First-principles data

Formula	Space group	Functional	Remark	Alloy formation enthalpy from the P2/m parent compounds Hf3TaS2Se6 and Hf3TaS2Te6 [meV/atom]
Hf3S2SeTaTe5	Pm	LDA	doubtful: it includes the strain energy of another functional's geometry	7.168